{"formula": "LiSr2Ge3", "sg": "Fmmm", "case": "r2SCAN structure, axes a < b < c", "xc": "PBEsol + Boltzmann transport with a constant mean free path", "remark": "not checked against measurements", "three-axis average of the transverse orbital MR at a field-mean free path product of 100 T nm [%]": 1.8, "three-axis average of the transverse orbital MR at a field-mean free path product of 1000 T nm [%]": 49, "longitudinal orbital MR (three-axis average, field × mean free path = 100 T nm) [%]": 0.62, "longitudinal orbital MR (three-axis average, field × mean free path = 1000 T nm) [%]": 6.5}
{"formula": "LuOs2", "sg": "P6_3/mmc", "case": "r2SCAN-optimized geometry", "xc": "HSE06 + Boltzmann transport with a constant mean free path", "remark": "not checked against measurements", "three-axis average of the transverse orbital MR at a field-mean free path product of 100 T nm [%]": 1.4, "three-axis average of the transverse orbital MR at a field-mean free path product of 1000 T nm [%]": 41, "longitudinal orbital MR (three-axis average, field × mean free path = 100 T nm) [%]": 0.64, "longitudinal orbital MR (three-axis average, field × mean free path = 1000 T nm) [%]": 14}
{"formula": "Sr3In4Pb", "sg": "Cmcm", "case": "r²SCAN geometry, a < b < c setting", "xc": "PBEsol + Boltzmann transport with a constant mean free path", "remark": "not checked against measurements", "three-axis average of the transverse orbital MR at a field-mean free path product of 100 T nm [%]": 4.1, "three-axis average of the transverse orbital MR at a field-mean free path product of 1000 T nm [%]": 110, "longitudinal orbital MR (three-axis average, field × mean free path = 100 T nm) [%]": 1.2, "longitudinal orbital MR (three-axis average, field × mean free path = 1000 T nm) [%]": 12}
{"formula": "Ca5Au3", "sg": "I4/mcm", "case": "r2SCAN structure", "xc": "PBEsol + Boltzmann transport with a constant mean free path", "remark": "not checked against measurements", "three-axis average of the transverse orbital MR at a field-mean free path product of 100 T nm [%]": 6.4, "three-axis average of the transverse orbital MR at a field-mean free path product of 1000 T nm [%]": 110, "longitudinal orbital MR (three-axis average, field × mean free path = 100 T nm) [%]": 3.3, "longitudinal orbital MR (three-axis average, field × mean free path = 1000 T nm) [%]": 38}